Formula; System; Theory; ⟨d(N–W)⟩ over 3 neighbours of the defect's second N atom [angstrom]; Mean N–W distance (one N of the defect pair to 3 W neighbours) [angstrom]
2H-tungsten(IV) sulfide; N(S)–N(S) center, 2H structure with measured lattice constants, Cs-symmetric defect in charge state 0; RPBE; 2.024; 2.024